Relaxed structures from a DFT study of Ru on Ta's site at the 1/2⟨111⟩ 71° mixed dislocation in Ta (Im-3m)

They can include metastable forms and reference structures, such as a clean host or a free molecule. Learned potentials proposed many of the starting structures, and made any amorphous part.

The defect in the dipole's cell (RuTa413), relaxed in PBEsol with the first 225 atoms held:
414
Lattice="30.8487 0 -0.4737 1.2608 27.9065 0.4453 0 0 8.5265" pbc="T T T"
Ta 18.21 3.347 -0.18
Ta 26.488 3.178 -0.105
Ta 22.396 5.496 -0.124
Ta 30.56 5.538 -0.113
Ta 26.447 7.771 -0.126
Ta 18.468 7.927 -0.065
Ta 30.692 1.021 -0.037
Ta 14.782 10.532 0.032
Ta 7.152 10.682 0.148
Ta 10.999 13.112 0.087
Ta 7.092 15.407 0.147
Ta 3.541 8.005 0.234
Ta 10.897 8.396 0.165
Ta 4.018 3.467 0.433
Ta 8.194 5.916 0.442
Ta 8.321 1.388 0.553
Ta 16.731 1.161 0.71
Ta 12.544 3.618 0.685
Ta 20.988 3.244 0.791
Ta 25.112 5.465 0.83
Ta 16.938 5.655 0.817
Ta 29.119 7.811 0.797
Ta 29.246 3.231 0.864
Ta 21.11 7.844 0.857
Ta 17.312 10.373 0.935
Ta 13.34 8.198 1.018
Ta 13.573 13.009 0.996
Ta 13.613 17.757 0.997
Ta 9.647 20.142 1.04
Ta 5.534 22.376 1.026
Ta 13.698 22.417 1.038
Ta 9.606 24.735 1.019
Ta 5.402 26.893 0.951
Ta 6.077 8.172 1.098
Ta 9.707 10.812 1.052
Ta 5.829 12.969 1.112
Ta 9.69 15.467 1.05
Ta 5.74 17.719 1.105
Ta 13.751 26.983 1.077
Ta 2.086 10.318 1.183
Ta 2.459 5.63 1.303
Ta 2.677 1.157 1.415
Ta 6.875 3.611 1.431
Ta 11.108 1.388 1.567
Ta 15.388 3.482 1.689
Ta 11.217 5.923 1.664
Ta 23.741 3.183 1.763
Ta 27.831 5.48 1.782
Ta 19.676 5.563 1.765
Ta 23.771 7.785 1.788
Ta 15.867 8.04 1.885
Ta 8.526 8.387 1.937
Ta 8.203 26.988 1.936
Ta 12.26 10.707 1.957
Ta 8.401 13.1 2.016
Ta 12.291 15.434 1.957
Ta 8.356 17.796 2.011
Ta 12.322 20.127 1.968
Ta 8.263 22.433 1.974
Ta 12.353 24.729 1.994
Ta 4.626 10.489 2.079
Ta 16.543 26.885 2.065
Ta 0.925 7.888 2.187
Ta 1.184 3.33 2.306
Ta 5.258 5.752 2.266
Ta 5.515 1.293 2.397
Ta 9.711 3.66 2.478
Ta 13.907 1.295 2.568
Ta 26.488 3.178 2.737
Ta 18.21 3.347 2.662
Ta 22.396 5.496 2.718
Ta 30.56 5.538 2.73
Ta 14.147 5.773 2.69
Ta 26.447 7.771 2.716
Ta 30.692 1.021 2.806
Ta 18.468 7.927 2.778
Ta 14.782 10.532 2.874
Ta 10.998 13.112 2.929
Ta 10.988 17.809 2.925
Ta 10.982 22.448 2.926
Ta 6.848 24.683 2.892
Ta 10.978 27.022 2.926
Ta 10.897 8.396 3.007
Ta 7.152 10.682 2.99
Ta 7.092 15.407 2.989
Ta 6.974 20.103 2.959
Ta 15.106 24.668 2.965
Ta 3.541 8.005 3.076
Ta 4.018 3.467 3.275
Ta 8.194 5.916 3.284
Ta 8.321 1.388 3.396
Ta 12.544 3.618 3.527
Ta 16.731 1.161 3.552
Ta 20.988 3.244 3.633
Ta 29.119 7.81 3.639
Ta 29.246 3.231 3.706
Ta 25.112 5.465 3.672
Ta 16.938 5.655 3.659
Ta 21.11 7.844 3.699
Ta 17.312 10.373 3.777
Ta 13.573 13.009 3.838
Ta 13.613 17.757 3.839
Ta 5.402 26.893 3.793
Ta 6.078 8.172 3.94
Ta 13.341 8.199 3.86
Ta 9.707 10.812 3.894
Ta 9.69 15.466 3.893
Ta 5.74 17.719 3.947
Ta 9.647 20.142 3.882
Ta 5.534 22.376 3.869
Ta 13.698 22.417 3.88
Ta 9.606 24.735 3.861
Ta 13.751 26.983 3.919
Ta 2.086 10.318 4.026
Ta 5.829 12.969 3.954
Ta 2.459 5.63 4.145
Ta 2.677 1.157 4.257
Ta 6.875 3.611 4.273
Ta 11.108 1.388 4.409
Ta 15.388 3.482 4.531
Ta 11.216 5.923 4.506
Ta 23.74 3.183 4.605
Ta 27.831 5.48 4.624
Ta 19.676 5.563 4.607
Ta 23.771 7.785 4.63
Ta 15.867 8.04 4.727
Ta 8.527 8.387 4.779
Ta 12.26 10.707 4.799
Ta 12.291 15.434 4.799
Ta 12.322 20.127 4.81
Ta 8.263 22.433 4.816
Ta 12.353 24.729 4.836
Ta 8.203 26.988 4.778
Ta 4.626 10.489 4.921
Ta 8.401 13.1 4.858
Ta 8.356 17.796 4.853
Ta 16.543 26.885 4.907
Ta 0.925 7.888 5.029
Ta 1.184 3.33 5.148
Ta 5.258 5.752 5.108
Ta 5.515 1.293 5.239
Ta 9.711 3.66 5.32
Ta 13.907 1.295 5.41
Ta 18.21 3.347 5.504
Ta 14.147 5.773 5.532
Ta 30.692 1.021 5.648
Ta 26.488 3.178 5.58
Ta 22.396 5.496 5.561
Ta 30.56 5.538 5.572
Ta 26.447 7.771 5.558
Ta 18.468 7.927 5.62
Ta 14.782 10.532 5.716
Ta 6.848 24.683 5.734
Ta 10.897 8.396 5.849
Ta 7.152 10.682 5.833
Ta 10.999 13.113 5.771
Ta 7.092 15.407 5.831
Ta 10.988 17.809 5.767
Ta 6.974 20.103 5.801
Ta 10.982 22.448 5.768
Ta 15.106 24.668 5.807
Ta 10.978 27.022 5.768
Ta 3.541 8.005 5.918
Ta 4.018 3.467 6.117
Ta 8.194 5.916 6.127
Ta 8.321 1.388 6.238
Ta 16.731 1.161 6.394
Ta 12.544 3.618 6.369
Ta 20.988 3.244 6.476
Ta 29.246 3.231 6.548
Ta 25.112 5.465 6.514
Ta 16.938 5.655 6.501
Ta 21.11 7.843 6.541
Ta 29.119 7.811 6.482
Ta 17.312 10.373 6.619
Ta 5.402 26.893 6.635
Ta 13.341 8.198 6.702
Ta 9.707 10.812 6.736
Ta 13.573 13.009 6.68
Ta 9.69 15.467 6.735
Ta 13.613 17.757 6.681
Ta 9.647 20.142 6.724
Ta 5.534 22.376 6.711
Ta 13.698 22.417 6.722
Ta 9.606 24.735 6.703
Ta 6.077 8.172 6.782
Ta 5.829 12.969 6.796
Ta 5.74 17.719 6.789
Ta 13.751 26.983 6.761
Ta 2.086 10.318 6.868
Ta 2.459 5.63 6.987
Ta 2.677 1.157 7.099
Ta 6.875 3.611 7.115
Ta 11.108 1.388 7.251
Ta 11.217 5.923 7.347
Ta 23.741 3.183 7.447
Ta 15.388 3.482 7.373
Ta 19.676 5.563 7.45
Ta 27.831 5.48 7.467
Ta 23.771 7.785 7.473
Ta 15.867 8.04 7.57
Ta 8.527 8.387 7.621
Ta 12.26 10.707 7.641
Ta 12.291 15.434 7.642
Ta 8.203 26.988 7.62
Ta 8.401 13.1 7.7
Ta 8.356 17.796 7.695
Ta 12.322 20.127 7.653
Ta 8.263 22.433 7.659
Ta 12.353 24.729 7.678
Ta 16.543 26.885 7.75
Ta 4.626 10.49 7.763
Ta 0.925 7.888 7.871
Ta 1.184 3.33 7.99
Ta 5.258 5.752 7.95
Ta 5.515 1.293 8.081
Ta 9.712 3.66 8.162
Ta 13.907 1.295 8.252
Ta 14.147 5.772 8.374
Ta 10.988 17.809 8.61
Ta 6.974 20.103 8.643
Ta 10.982 22.448 8.611
Ta 6.848 24.683 8.577
Ta 15.106 24.668 8.65
Ta 10.978 27.022 8.611
Ta 22.345 0.921 -0.162
Ta 30.352 10.198 -0.191
Ta 30.257 14.958 -0.201
Ta 22.482 10.157 -0.082
Ta 26.404 12.454 -0.137
Ta 22.518 14.901 -0.072
Ta 18.661 12.715 -0.024
Ta 14.874 15.332 0.029
Ta 19.15 22.256 0.099
Ta 3.278 12.803 0.208
Ta 23.573 24.254 0.232
Ta 19.371 26.747 0.205
Ta 27.763 26.515 0.366
Ta 27.987 22.029 0.476
Ta 25.113 0.884 0.831
Ta 25.107 10.106 0.832
Ta 29.001 12.518 0.767
Ta 25.096 14.807 0.83
Ta 28.916 17.266 0.761
Ru 25.148 19.368 0.803
Ta 21.219 12.583 0.889
Ta 17.435 15.201 0.942
Ta 21.317 17.391 0.892
Ta 17.621 19.989 0.98
Ta 1.237 24.452 0.954
Ta 1.7 19.913 1.144
Ta 21.949 22.129 1.073
Ta 17.889 24.564 1.095
Ta 1.955 15.123 1.178
Ta 22.2 26.601 1.187
Ta 26.373 24.213 1.286
Ta 30.578 26.623 1.36
Ta 30.858 22.165 1.494
Ta 19.555 1.023 1.691
Ta 27.736 10.122 1.745
Ta 27.69 14.827 1.736
Ta 31.449 17.444 1.672
Ta 27.887 0.923 1.822
Ta 19.88 10.251 1.844
Ta 23.803 12.481 1.802
Ta 23.845 17.223 1.795
Ta 27.446 19.575 1.752
Ta 16.119 12.862 1.907
Ta 19.974 15.053 1.855
Ta 16.214 17.664 1.914
Ta 20.224 19.873 1.875
Ta 4.064 24.586 1.925
Ta 4.318 20.023 2.04
Ta 24.86 21.896 2.048
Ta 16.416 22.351 1.993
Ta 0.725 12.644 2.147
Ta 4.512 15.278 2.081
Ta 20.716 24.423 2.075
Ta 24.986 26.505 2.189
Ta 29.224 24.303 2.325
Ta 30.256 14.963 2.642
Ta 29.966 19.764 2.633
Ta 22.344 0.921 2.68
Ta 30.352 10.2 2.652
Ta 26.404 12.453 2.707
Ta 26.398 17.096 2.708
Ta 22.481 10.156 2.76
Ta 18.659 12.712 2.818
Ta 22.523 14.912 2.762
Ta 18.781 17.542 2.825
Ta 22.73 19.718 2.751
Ta 2.571 26.76 2.815
Ta 14.875 15.332 2.871
Ta 14.984 20.069 2.9
Ta 2.791 22.284 2.925
Ta 19.154 22.257 2.946
Ta 3.149 17.598 3.042
Ta 19.369 26.748 3.047
Ta 3.278 12.803 3.05
Ta 23.572 24.259 3.073
Ta 27.762 26.515 3.205
Ta 27.946 21.995 3.314
Ta 29 12.515 3.61
Ta 28.931 17.261 3.603
Ta 25.152 19.459 3.604
Ta 25.113 0.884 3.673
Ta 25.106 10.105 3.673
Ta 21.218 12.584 3.731
Ta 25.092 14.797 3.675
Ta 21.305 17.383 3.734
Ta 17.433 15.199 3.784
Ta 17.624 19.987 3.824
Ta 1.236 24.453 3.797
Ta 21.951 22.13 3.918
Ta 17.887 24.565 3.937
Ta 1.955 15.121 4.019
Ta 1.686 19.913 3.98
Ta 22.196 26.604 4.029
Ta 26.381 24.229 4.127
Ta 30.574 26.62 4.202
Ta 30.855 22.166 4.333
Ta 19.555 1.024 4.533
Ta 31.455 17.435 4.512
Ta 27.737 10.12 4.587
Ta 23.802 12.477 4.642
Ta 27.692 14.825 4.585
Ta 27.529 19.546 4.634
Ta 27.887 0.924 4.664
Ta 19.88 10.251 4.686
Ta 16.119 12.862 4.75
Ta 19.97 15.054 4.695
Ta 23.824 17.191 4.651
Ta 20.22 19.875 4.728
Ta 16.211 17.663 4.755
Ta 16.416 22.351 4.834
Ta 4.064 24.586 4.767
Ta 4.511 15.279 4.923
Ta 4.312 20.023 4.88
Ta 24.894 21.956 4.935
Ta 20.714 24.424 4.915
Ta 0.727 12.642 4.989
Ta 24.984 26.51 5.03
Ta 29.224 24.3 5.165
Ta 22.344 0.924 5.523
Ta 30.352 10.199 5.494
Ta 26.405 12.45 5.549
Ta 30.259 14.958 5.486
Ta 29.999 19.756 5.479
Ta 22.482 10.154 5.602
Ta 22.513 14.899 5.606
Ta 26.378 17.115 5.552
Ta 22.764 19.709 5.604
Ta 18.66 12.714 5.661
Ta 14.874 15.332 5.714
Ta 18.777 17.54 5.668
Ta 14.985 20.069 5.743
Ta 2.569 26.758 5.657
Ta 2.792 22.283 5.767
Ta 19.152 22.257 5.786
Ta 3.278 12.802 5.892
Ta 3.153 17.597 5.886
Ta 23.559 24.269 5.916
Ta 19.371 26.748 5.89
Ta 27.767 26.519 6.048
Ta 27.923 22 6.159
Ta 28.93 17.255 6.445
Ta 25.114 0.884 6.516
Ta 25.107 10.104 6.518
Ta 29.001 12.518 6.452
Ta 25.101 14.797 6.515
Ta 25.177 19.472 6.5
Ta 21.219 12.579 6.573
Ta 17.433 15.201 6.627
Ta 21.304 17.392 6.579
Ta 1.235 24.45 6.639
Ta 17.629 19.988 6.667
Ta 1.697 19.91 6.827
Ta 21.952 22.122 6.761
Ta 17.887 24.565 6.78
Ta 1.956 15.121 6.862
Ta 22.198 26.604 6.871
Ta 26.379 24.23 6.966
Ta 30.579 26.624 7.044
Ta 30.851 22.162 7.172
Ta 19.555 1.022 7.376
Ta 27.738 10.121 7.429
Ta 27.688 14.834 7.43
Ta 31.452 17.437 7.356
Ta 27.887 0.922 7.507
Ta 19.88 10.251 7.528
Ta 23.803 12.479 7.486
Ta 19.973 15.057 7.538
Ta 23.811 17.168 7.477
Ta 27.546 19.558 7.487
Ta 16.12 12.862 7.591
Ta 16.215 17.663 7.599
Ta 20.242 19.879 7.572
Ta 4.066 24.586 7.609
Ta 4.317 20.024 7.723
Ta 16.417 22.35 7.677
Ta 0.727 12.641 7.832
Ta 4.512 15.278 7.765
Ta 24.923 21.942 7.794
Ta 20.719 24.42 7.757
Ta 24.985 26.506 7.874
Ta 29.229 24.305 8.006
Ta 29.996 19.756 8.331
Ta 26.363 17.143 8.399
Ta 18.782 17.547 8.508
Ta 22.824 19.714 8.472
Ta 2.57 26.759 8.499
Ta 14.982 20.069 8.583
Ta 2.793 22.284 8.608
Ta 3.151 17.597 8.727

The defect in the dipole's cell (RuTa413), relaxed in PBEsol with the first 219 atoms held:
414
Lattice="30.8487 0 -0.4737 1.2608 27.9065 0.4453 0 0 8.5265" pbc="T T T"
Ta 18.21 3.347 -0.18
Ta 30.353 10.195 -0.191
Ta 26.488 3.178 -0.105
Ta 22.396 5.496 -0.124
Ta 30.56 5.538 -0.113
Ta 26.447 7.771 -0.126
Ta 18.468 7.927 -0.065
Ta 30.692 1.021 -0.037
Ta 14.782 10.532 0.032
Ta 7.152 10.682 0.148
Ta 10.999 13.112 0.087
Ta 7.092 15.407 0.147
Ta 3.541 8.005 0.234
Ta 10.897 8.396 0.165
Ta 3.28 12.8 0.208
Ta 4.018 3.467 0.433
Ta 8.194 5.916 0.442
Ta 8.321 1.388 0.553
Ta 12.544 3.618 0.685
Ta 20.988 3.244 0.791
Ta 25.112 5.465 0.83
Ta 16.938 5.655 0.817
Ta 29.119 7.811 0.797
Ta 29.246 3.231 0.864
Ta 21.11 7.844 0.857
Ta 13.34 8.198 1.018
Ta 9.647 20.142 1.04
Ta 5.534 22.376 1.026
Ta 9.606 24.735 1.019
Ta 5.402 26.893 0.951
Ta 6.077 8.172 1.098
Ta 9.707 10.812 1.052
Ta 5.829 12.969 1.112
Ta 9.69 15.467 1.05
Ta 5.74 17.719 1.105
Ta 13.751 26.983 1.077
Ta 2.086 10.318 1.183
Ta 2.459 5.63 1.303
Ta 2.677 1.157 1.415
Ta 6.875 3.611 1.431
Ta 11.108 1.388 1.567
Ta 15.388 3.482 1.689
Ta 11.217 5.923 1.664
Ta 23.741 3.183 1.763
Ta 27.831 5.48 1.782
Ta 19.676 5.563 1.765
Ta 23.771 7.785 1.788
Ta 15.867 8.04 1.885
Ta 8.526 8.387 1.937
Ta 4.061 24.584 1.924
Ta 8.203 26.988 1.936
Ta 12.26 10.707 1.957
Ta 8.401 13.1 2.016
Ta 8.356 17.796 2.011
Ta 4.319 20.026 2.043
Ta 8.263 22.433 1.974
Ta 12.353 24.729 1.994
Ta 4.626 10.489 2.079
Ta 4.515 15.278 2.082
Ta 0.925 7.888 2.187
Ta 1.184 3.33 2.306
Ta 5.258 5.752 2.266
Ta 5.515 1.293 2.397
Ta 9.711 3.66 2.478
Ta 13.907 1.295 2.568
Ta 26.488 3.178 2.737
Ta 18.21 3.347 2.662
Ta 22.396 5.496 2.718
Ta 30.56 5.538 2.73
Ta 14.147 5.773 2.69
Ta 26.447 7.771 2.716
Ta 30.353 10.195 2.651
Ta 30.692 1.021 2.806
Ta 18.468 7.927 2.778
Ta 2.568 26.757 2.815
Ta 14.782 10.532 2.874
Ta 10.998 13.112 2.929
Ta 10.988 17.809 2.925
Ta 10.982 22.448 2.926
Ta 6.848 24.683 2.892
Ta 10.978 27.022 2.926
Ta 10.897 8.396 3.007
Ta 7.152 10.682 2.99
Ta 7.092 15.407 2.989
Ta 3.157 17.596 3.046
Ta 6.974 20.103 2.959
Ta 3.541 8.005 3.076
Ta 3.28 12.8 3.051
Ta 4.018 3.467 3.275
Ta 8.194 5.916 3.284
Ta 8.321 1.388 3.396
Ta 12.544 3.618 3.527
Ta 20.988 3.244 3.633
Ta 29.119 7.81 3.639
Ta 29.246 3.231 3.706
Ta 25.112 5.465 3.672
Ta 16.938 5.655 3.659
Ta 21.11 7.844 3.699
Ta 5.402 26.893 3.793
Ta 6.078 8.172 3.94
Ta 13.341 8.199 3.86
Ta 9.707 10.812 3.894
Ta 9.69 15.466 3.893
Ta 5.74 17.719 3.947
Ta 9.647 20.142 3.882
Ta 5.534 22.376 3.869
Ta 9.606 24.735 3.861
Ta 13.751 26.983 3.919
Ta 2.086 10.318 4.026
Ta 5.829 12.969 3.954
Ta 2.459 5.63 4.145
Ta 2.677 1.157 4.257
Ta 6.875 3.611 4.273
Ta 11.108 1.388 4.409
Ta 15.388 3.482 4.531
Ta 11.216 5.923 4.506
Ta 23.74 3.183 4.605
Ta 27.831 5.48 4.624
Ta 19.676 5.563 4.607
Ta 23.771 7.785 4.63
Ta 15.867 8.04 4.727
Ta 8.527 8.387 4.779
Ta 12.26 10.707 4.799
Ta 8.263 22.433 4.816
Ta 4.061 24.584 4.767
Ta 12.353 24.729 4.836
Ta 8.203 26.988 4.778
Ta 4.626 10.489 4.921
Ta 8.401 13.1 4.858
Ta 4.515 15.278 4.924
Ta 8.356 17.796 4.853
Ta 4.319 20.026 4.885
Ta 0.925 7.888 5.029
Ta 1.184 3.33 5.148
Ta 5.258 5.752 5.108
Ta 5.515 1.293 5.239
Ta 9.711 3.66 5.32
Ta 13.907 1.295 5.41
Ta 18.21 3.347 5.504
Ta 14.147 5.773 5.532
Ta 30.353 10.195 5.493
Ta 30.692 1.021 5.648
Ta 26.488 3.178 5.58
Ta 22.396 5.496 5.561
Ta 30.56 5.538 5.572
Ta 26.447 7.771 5.558
Ta 18.468 7.927 5.62
Ta 14.782 10.532 5.716
Ta 6.848 24.683 5.734
Ta 2.568 26.757 5.657
Ta 10.897 8.396 5.849
Ta 7.152 10.682 5.833
Ta 10.999 13.113 5.771
Ta 7.092 15.407 5.831
Ta 10.988 17.809 5.767
Ta 6.974 20.103 5.801
Ta 10.982 22.448 5.768
Ta 10.978 27.022 5.768
Ta 3.541 8.005 5.918
Ta 3.28 12.8 5.893
Ta 3.157 17.596 5.889
Ta 4.018 3.467 6.117
Ta 8.194 5.916 6.127
Ta 8.321 1.388 6.238
Ta 12.544 3.618 6.369
Ta 20.988 3.244 6.476
Ta 29.246 3.231 6.548
Ta 25.112 5.465 6.514
Ta 16.938 5.655 6.501
Ta 21.11 7.843 6.541
Ta 29.119 7.811 6.482
Ta 5.402 26.893 6.635
Ta 13.341 8.198 6.702
Ta 9.707 10.812 6.736
Ta 9.69 15.467 6.735
Ta 9.647 20.142 6.724
Ta 5.534 22.376 6.711
Ta 9.606 24.735 6.703
Ta 6.077 8.172 6.782
Ta 5.829 12.969 6.796
Ta 5.74 17.719 6.789
Ta 13.751 26.983 6.761
Ta 2.086 10.318 6.868
Ta 2.459 5.63 6.987
Ta 2.677 1.157 7.099
Ta 6.875 3.611 7.115
Ta 11.108 1.388 7.251
Ta 11.217 5.923 7.347
Ta 23.741 3.183 7.447
Ta 15.388 3.482 7.373
Ta 19.676 5.563 7.45
Ta 27.831 5.48 7.467
Ta 23.771 7.785 7.473
Ta 15.867 8.04 7.57
Ta 8.527 8.387 7.621
Ta 12.26 10.707 7.641
Ta 4.061 24.584 7.609
Ta 8.203 26.988 7.62
Ta 8.401 13.1 7.7
Ta 8.356 17.796 7.695
Ta 4.319 20.026 7.727
Ta 8.263 22.433 7.659
Ta 12.353 24.729 7.678
Ta 4.626 10.49 7.763
Ta 4.515 15.278 7.767
Ta 0.925 7.888 7.871
Ta 1.184 3.33 7.99
Ta 5.258 5.752 7.95
Ta 5.515 1.293 8.081
Ta 9.712 3.66 8.162
Ta 13.907 1.295 8.252
Ta 14.147 5.772 8.374
Ta 2.568 26.757 8.5
Ta 10.988 17.809 8.61
Ta 6.974 20.103 8.643
Ta 10.982 22.448 8.611
Ta 6.848 24.683 8.577
Ta 10.978 27.022 8.611
Ta 3.157 17.596 8.731
Ta 22.342 0.923 -0.158
Ta 30.256 14.956 -0.196
Ta 22.482 10.154 -0.085
Ta 26.404 12.454 -0.136
Ta 22.516 14.898 -0.089
Ta 18.659 12.711 -0.03
Ta 19.191 22.234 0.09
Ta 19.38 26.733 0.203
Ta 23.556 24.269 0.26
Ta 27.776 26.531 0.371
Ta 27.941 22.011 0.503
Ta 16.736 1.155 0.709
Ta 25.113 0.893 0.834
Ta 25.105 10.107 0.831
Ta 29 12.516 0.769
Ta 25.096 14.808 0.825
Ta 28.919 17.255 0.77
Ta 25.017 19.546 0.765
Ta 17.312 10.371 0.934
Ta 21.219 12.576 0.883
Ta 17.426 15.196 0.936
Ta 21.313 17.382 0.865
Ta 13.572 13.01 0.995
Ta 13.612 17.76 0.994
Ta 17.626 19.983 0.961
Ta 22.038 22.011 1.014
Ta 13.702 22.42 1.036
Ta 1.236 24.448 0.96
Ta 17.911 24.551 1.092
Ta 1.959 15.118 1.181
Ta 1.696 19.908 1.152
Ta 22.19 26.597 1.195
Ta 26.408 24.265 1.3
Ta 30.586 26.626 1.364
Ta 30.846 22.16 1.498
Ta 19.552 1.022 1.692
Ta 27.736 10.122 1.746
Ta 27.686 14.832 1.742
Ta 31.453 17.435 1.678
Ta 27.89 0.927 1.823
Ta 19.88 10.249 1.842
Ta 23.805 12.482 1.797
Ta 19.97 15.052 1.839
Ta 23.828 17.18 1.799
Ta 27.481 19.559 1.812
Ta 16.116 12.859 1.904
Ta 16.21 17.666 1.906
Ta 20.196 19.853 1.856
Ta 12.29 15.435 1.956
Ta 12.324 20.13 1.967
Ta 16.431 22.35 1.986
Ta 0.726 12.641 2.15
Ta 20.749 24.385 2.063
Ta 16.555 26.879 2.064
Ta 25.026 22.011 2.176
Ta 24.983 26.521 2.203
Ta 29.24 24.313 2.341
Ta 30.256 14.956 2.645
Ta 29.972 19.751 2.647
Ta 22.341 0.926 2.685
Ta 26.404 12.454 2.707
Ta 26.374 17.134 2.703
Ta 22.707 19.652 2.69
Ta 22.482 10.155 2.756
Ta 18.658 12.713 2.813
Ta 22.515 14.894 2.757
Ta 18.77 17.534 2.812
Ta 14.872 15.333 2.867
Ta 14.984 20.075 2.895
Ta 19.181 22.244 2.93
Ta 2.789 22.28 2.929
Ta 15.117 24.667 2.963
Ta 19.379 26.734 3.043
Ta 23.561 24.286 3.097
Ta 27.776 26.532 3.215
Ta 27.942 22.012 3.343
Ta 16.736 1.156 3.55
Ta 29.001 12.514 3.611
Ta 28.928 17.245 3.611
Ta 25.138 19.529 3.619
Ta 25.114 0.894 3.677
Ta 25.107 10.106 3.674
Ta 21.219 12.576 3.724
Ta 25.097 14.81 3.674
Ta 21.296 17.362 3.716
Ta 17.312 10.372 3.776
Ta 13.572 13.009 3.837
Ta 17.426 15.199 3.775
Ta 13.609 17.76 3.836
Ta 17.622 19.99 3.812
Ta 1.235 24.448 3.802
Ta 21.995 22.099 3.897
Ta 13.699 22.421 3.878
Ta 17.905 24.556 3.931
Ta 1.959 15.119 4.023
Ta 1.688 19.909 3.989
Ta 22.19 26.603 4.033
Ta 26.392 24.257 4.143
Ta 30.583 26.623 4.207
Ta 30.842 22.162 4.338
Ta 19.553 1.024 4.535
Ta 31.458 17.434 4.521
Ta 27.737 10.121 4.588
Ta 23.804 12.481 4.64
Ta 27.689 14.827 4.585
Ta 23.817 17.204 4.644
Ta 27.89 0.926 4.666
Ta 19.881 10.247 4.684
Ta 16.116 12.861 4.747
Ta 19.963 15.043 4.683
Ta 16.205 17.665 4.748
Ta 27.539 19.54 4.661
Ta 20.234 19.855 4.704
Ta 12.29 15.435 4.798
Ta 12.323 20.129 4.809
Ta 16.425 22.352 4.829
Ta 20.724 24.411 4.906
Ta 16.553 26.882 4.907
Ta 0.727 12.641 4.991
Ta 24.906 21.988 5.002
Ta 24.981 26.524 5.045
Ta 29.229 24.306 5.184
Ta 22.341 0.926 5.528
Ta 26.403 12.456 5.548
Ta 30.256 14.956 5.489
Ta 26.373 17.123 5.547
Ta 29.994 19.752 5.497
Ta 22.482 10.154 5.6
Ta 22.52 14.895 5.598
Ta 22.734 19.673 5.604
Ta 18.659 12.709 5.654
Ta 14.87 15.333 5.71
Ta 18.767 17.541 5.656
Ta 14.985 20.075 5.736
Ta 19.175 22.238 5.776
Ta 2.788 22.28 5.77
Ta 15.116 24.668 5.807
Ta 23.55 24.281 5.937
Ta 19.373 26.741 5.885
Ta 27.771 26.527 6.054
Ta 27.901 21.999 6.188
Ta 16.736 1.156 6.393
Ta 25.113 0.891 6.519
Ta 25.107 10.106 6.516
Ta 29 12.514 6.453
Ta 25.095 14.812 6.518
Ta 28.924 17.249 6.457
Ta 21.287 17.34 6.547
Ta 25.167 19.526 6.461
Ta 17.312 10.372 6.618
Ta 21.218 12.575 6.568
Ta 17.426 15.2 6.618
Ta 1.234 24.447 6.644
Ta 13.572 13.009 6.679
Ta 13.611 17.76 6.679
Ta 17.628 19.987 6.654
Ta 21.966 22.105 6.737
Ta 13.701 22.419 6.72
Ta 1.695 19.907 6.834
Ta 17.91 24.55 6.777
Ta 1.959 15.118 6.865
Ta 22.186 26.601 6.877
Ta 26.391 24.254 6.984
Ta 30.581 26.622 7.048
Ta 30.84 22.163 7.182
Ta 19.553 1.019 7.377
Ta 27.737 10.12 7.43
Ta 27.689 14.826 7.427
Ta 31.455 17.433 7.363
Ta 27.89 0.926 7.508
Ta 19.881 10.249 7.526
Ta 23.803 12.48 7.481
Ta 19.965 15.042 7.53
Ta 23.812 17.21 7.482
Ta 27.521 19.541 7.531
Ta 16.117 12.861 7.589
Ta 12.289 15.434 7.64
Ta 16.208 17.668 7.589
Ta 20.254 19.847 7.558
Ta 12.321 20.129 7.651
Ta 16.423 22.349 7.67
Ta 16.554 26.878 7.75
Ta 0.726 12.641 7.834
Ta 24.898 21.992 7.838
Ta 20.735 24.395 7.756
Ta 24.982 26.515 7.886
Ta 29.233 24.308 8.025
Ta 29.992 19.753 8.34
Ta 26.36 17.129 8.391
Ru 22.672 19.567 8.377
Ta 18.777 17.534 8.496
Ta 14.872 15.334 8.551
Ta 14.982 20.075 8.578
Ta 2.788 22.28 8.612
Ta 15.116 24.666 8.648
